Calculated properties

According to r2SCAN+U, monoclinic WMnLaRbO6 (space group P21) has a paramagnetic Curie temperature θp of -24 K.
At the r2SCAN+rVV10 level, trigonal NbTaBaS6 (space group P3) shows a hull distance of 69 meV atom⁻¹, an E_coh per atom of 5.35 eV per atom, a mass density of 4.57 g/cc and a formation enthalpy with spin-orbit coupling of -1.376 eV per atom.